DFT results

compound	space group	functional	formation enthalpy [eV atom⁻¹]
TiCl₄	P2/c, monoclinic	PET-OMat-S+D3(BJ) (machine-learned potential)	-1.84
Ga₆AlIn₅As₃Sb₉	Cm, monoclinic	PET-OMat-S (machine-learned potential)	-0.16
HfSnS₂Se₂	Cm, monoclinic	PET-OMAD-S (machine-learned potential)	-0.88
ordered PtSi₀.₅Ge₀.₅	Pmc2₁, orthorhombic	GGA-PBEsol	-0.61